When the product complex of the gas-phase ligand exchange Ta((CH3)3CN)(N(CH3)2)3 + SiH2I2 → Ta((CH3)3CN)(N(CH3)2)2I + SiH2IN(CH3)2 (multiplicity = 1) is calculated with r²SCAN-D4//ωB97X-D3(BJ) (remark: not checked against measurements), the ΔH_298 with respect to the isolated reactants is -136.2 kJ/mol.
We ran PW6B95-D3(BJ)//ωB97X-D3(BJ) on the entrance-channel complex of the gas-phase ZrF4 + SiH(CH3)3 → ZrHF3 + SiF(CH3)3 exchange reaction (multiplicity = 1) (remark: not checked against measurements) and found that its ΔH_298 with respect to the isolated reactants is -31.3 kJ/mol.
We ran ωB97M-V//ωB97X-D3(BJ) on the product complex of the gas-phase ligand exchange SiH3N(CH3)2 + BBr3 → SiH2BrN(CH3)2 + BHBr2 (singlet) (remark: not checked against measurements) and found that its ΔH_298 with respect to the isolated reactants is -153.8 kJ/mol.
We ran ωB97M-V//ωB97X-D3(BJ) on the reactant adduct in the vapor-phase protolysis step W(CH3O)2Br3 + CH3OH → W(CH3O)3Br2 + HBr (2S+1 = 2) (remark: not checked against measurements; strong spin-orbit coupling is left out) and found that its ΔH_298 with respect to the isolated reactants is -98.2 kJ/mol.
When the product complex of the gas-phase abstraction Mo((CH3)3CN)2Cl2 + CH3 → Mo((CH3)3CN)2Cl + CH3Cl (doublet) is calculated with r²SCAN-D4//ωB97X-D3(BJ) (remark: not checked against measurements), the ΔH_298 with respect to the isolated reactants is 44.4 kJ/mol.
When the product complex of the gas-phase abstraction Cu(Me-amd) + O → Cu(CH3NC(CH2)NCH3) + OH (triplet; Me-amd: N,N'-dimethylacetamidinate) is calculated with PBE0-D3(BJ)//ωB97X-D3(BJ) (remark: not checked against measurements), the ΔH_298 with respect to the isolated reactants is -325.0 kJ/mol.
When the reactant complex of the gas-phase ligand exchange GaF3 + SiH2I2 → GaF2I + SiH2FI (singlet) is calculated with PBE0-D3(BJ)//ωB97X-D3(BJ) (remark: not checked against measurements), the ΔH_298 with respect to the isolated reactants is -61.6 kJ/mol.
We ran r²SCAN-D4//ωB97X-D3(BJ) on the reactant complex of the gas-phase ligand exchange Sc(MeCp)3 + Al(CH3)3 → Sc(MeCp)2(CH3) + Al(MeCp)(CH3)2 (multiplicity = 1) (remark: not checked against measurements) and found that its ΔH_298 with respect to the isolated reactants is -63.8 kJ/mol.